Calculated properties

| Formula | Symmetry | System | Method | Remark | Surface energy σ [J/m2] |
|---|---|---|---|---|---|
| scheelite-type hafnium germanate (001) | - | 7.9 Å thick layer | GGA-PBEsol | - | 1.18 |
| hexagonal ordered Ta0.5Nb0.5N (11-20) | P-6m2, no. 187 | 5.9 Å thick layer | GGA-PBE | doubtful: it includes the strain energy of another functional's geometry | 2.93 |
| zinc-blende AlAs | F-43m | (110) surface, 4.1 Å film | PBEsol+D3 | doubtful: it includes the strain energy of another functional's geometry | 0.83 |
| rutile CrO2 | P42/mnm | (100) surface, 4.4 Å film | GGA-PBEsol | - | 1.08 |
| hexagonal CaAgP (10-10) | P-62m, no. 189 | 18.3 Å thick layer | SevenNet-0 (machine-learned potential) | - | 0.78 |
| cubic nickel disilicide (NiSi2) | Fm-3m, no. 225 | (111)-oriented surface, 9.3 Å thick layer | LDA (VWN) | doubtful: it includes the strain energy of another functional's geometry | 1.28 |
| cubic Mg2ZnPd (110) | Fm-3m, no. 225 | 6.9 Å thick layer | r²SCAN | doubtful: it includes the strain energy of another functional's geometry | 1.01 |
| monoclinic CsVAs2Te7 (100) | C2, no. 5 | 15.9 Å thick layer | AM05 | doubtful: it includes the strain energy of another functional's geometry | 0.15 |
| tetragonal strontium disilicide (SrSi2) | I41/amd, no. 141 | (110)-oriented surface, 6.1 Å thick layer | SevenNet-l3i5 (machine-learned potential) | - | 0.49 |
| tetragonal BaFe2P2 (100) | I4/mmm, no. 139 | 7.6 Å thick layer | PET-OMat-S (machine-learned potential) | - | 1.29 |
| tetragonal In3P2Sb (100) | I-4m2, no. 119 | 4.3 Å thick layer | LDA | doubtful: it includes the strain energy of another functional's geometry | 0.55 |
| orthorhombic titanium monoboride (TiB) | Pnma, no. 62 | (001)-oriented surface, 6.8 Å thick layer | GGA-PBEsol | - | 3.41 |